Simulation summary

Calculations on monoclinic SrCa7Sc16Se32 (C2/m, #12) with HSEsol yield a magnetic moment of 0.00 μB/atom.